Calculated properties

a-SiO2 (4.1 OH/nm²), reaction [C2H2N3]* + HfCp(NMe2)3 → NMe2* + [C2H2N3]Hf(C5H5)(NMe2)2 (HfCp(NMe2)3 = (cyclopentadienyl)tris(dimethylamido)hafnium) at a full inhibitor layer of 1,2,4-triazole (bound by triazole + OH* → C2H2N3* + H2O; 3.4 per nm²), less one molecule per cell,, 1.45 nm² slab cell, gas phase at 10 Pa | transition-state theory on rev-vdW-DF2//r2SCAN+rVV10 (remark: not checked against measurements; a higher saddle may lie on the way; an unconfirmed saddle; one patch of a glass that a learned potential made; the by-product is still bonded; the slab has a lower form; with estimated vibrations) | log10(net TOF / s⁻¹) at 150 °C, without competing reactions -3.0 | log10(net TOF / s⁻¹) at 250 °C, without competing reactions -3.2 | log10(net TOF / s⁻¹) at 350 °C, without competing reactions -3.3
bare Cu(111), reaction [C5H7O2]* + Zr(NMe2)4 → NMe2* + [C5H7O2]Zr(NMe2)3* (Zr(NMe2)4 = tetrakis(dimethylamido)zirconium) at a full inhibitor layer of acetylacetone (enol) (bound by Hacac → C5H7O2* + ½ H2; 2.7 per nm²), less one molecule per cell,, 1.48 nm² cell, gas at 10 Pa | transition-state theory on rev-vdW-DF2//r2SCAN+rVV10 (remark: not checked against measurements; a product has no bond to the surface, and might desorb; from a constrained structure, not a true saddle; the product can fall back, so it assumes a further step that takes 1 s; with estimated vibrations) | log10(net TOF / s⁻¹) at 150 °C, without competing reactions 3.4 | log10(net TOF / s⁻¹) at 250 °C, without competing reactions -0.5 | log10(net TOF / s⁻¹) at 350 °C, without competing reactions -3.2
clean TiN(100), reaction [C5H4N]* + Ru(dmbd)(CO)3 → [C5H4N]Ru(dmbd)(CO)2* + CO (Ru(dmbd)(CO)3 = tricarbonyl(2,3-dimethylbutadiene)ruthenium) at a full inhibitor layer of pyridine (bound by pyridine → C5H4N* + ½ H2; 4.5 per nm²), 1.78 nm² slab cell, gas phase at 10 Pa | transition-state theory on rev-vdW-DF2//r2SCAN+rVV10 (remark: not checked against measurements; a structure isn't fully relaxed; from a constrained structure, not a true saddle; its electronic state is in doubt; the final products' energy is unknown; with estimated vibrations) | log10(net TOF / s⁻¹) at 150 °C, without competing reactions -73.5 | log10(net TOF / s⁻¹) at 250 °C, without competing reactions -60.1 | log10(net TOF / s⁻¹) at 350 °C, without competing reactions -51.0
a-Si3N4 slab terminated by NH2 (4.3 nm⁻²) and NH (4.3 nm⁻²), reaction [C4H7O2]* + Ru(tmm)(CO)3 → [C4H7O2]Ru(tmm)(CO)2* + CO (Ru(tmm)(CO)3 = tricarbonyl(trimethylenemethane)ruthenium) at a full inhibitor layer of butanoic acid (bound by nPrCOOH + NH2* → C4H7O2* + NH3; 4.3 per nm²), less one molecule per cell,, 1.16 nm² slab cell, gas phase at 10 Pa | transition-state theory on r2SCAN+rVV10 (remark: not checked against measurements; an unconfirmed saddle; its edge-sharing tetrahedra may be unusually reactive; one patch of a glass that a learned potential made; the slab has a lower form; with estimated vibrations) | log10(net TOF / s⁻¹) at 150 °C, without competing reactions -19.7 | log10(net TOF / s⁻¹) at 250 °C, without competing reactions -16.0 | log10(net TOF / s⁻¹) at 350 °C, without competing reactions -13.4